| Formula | Space group | System | Functional | Remark | Result |
|---|---|---|---|---|---|
| chalcopyrite CdSiAs2 | I-42d | Tl substituting for Cd, 1 in 8 | PBEsol | - | substitutional energy 1.09 eV |
| CsKPdH6 | F-43m | - | WC | doubtful | hole effective mass (harmonic mean over directions) 2.060 m0 |
| (1 0 0) Sn2SbSe4 surface | Fdd2 | film 3.5 angstroms in thickness | r²SCAN | - | density of electronic states g(E) within roughly 0.2 eV on either side of the Fermi level 0.375 states/eV per atom |
| ordered InTe0.125S0.25Se0.625 | - | neutral antisite Se on the S sublattice (Se_S) (site 2 of 2) in a sheet, 32-atom supercell | HISS | doubtful | electron affinity χ 4.00 eV |
| Y2RhSi2 | C2/m | neutral antisite Y on the Rh sublattice (Y_Rh), 30-atom supercell | vdW-DF-cx | - | density of electronic states g(E) within roughly 0.4 eV on either side of the Fermi level 0.647 states/eV per atom |
| (1 0 0) Pd7CuAs2 surface | I4/mmm | film 7.9 angstroms in thickness | r²SCAN | - | mean nearest-neighbour (NN) spacing 2.478 Å; distance between the top and bottom atomic planes of the slab 6.232 Å; shortest nearest-neighbor distance 2.424 Å |
| ordered TiSi0.75Ge0.25 | P2/m | - | r2SCAN+D3(BJ)-ATM | - | density of electronic states g(E) within roughly 0.4 eV on either side of the Fermi level 0.526 states/eV per atom |
| HfSnS2Te2 | Imma | neutral antisite S on the Sn sublattice (S_Sn), 24 atoms per supercell, pure elements as reference | PBEsol | - | defect formation enthalpy ΔH_f 1.96 eV |
| (0001) IrAl3 surface | P6_3/mmc | film 11.6 angstroms in thickness | LDA | - | E_surf 1.62 J/m2 |
| (0 0 1) GaAl2PAs2 surface | Immm | film 22.7 angstroms in thickness | r2SCAN+D3(BJ) | - | density of electronic states g(E) within roughly 0.2 eV on either side of the Fermi level 0.340 states/eV per atom |
| MoCr | Cmmm | (010) surface, 12.8 Å film | r²SCAN | - | work function Φ 4.62 eV |
| (11-20) HgGaSbTe surface | R3m | film 4.4 angstroms in thickness | PBEsol | - | electron affinity χ 3.85 eV |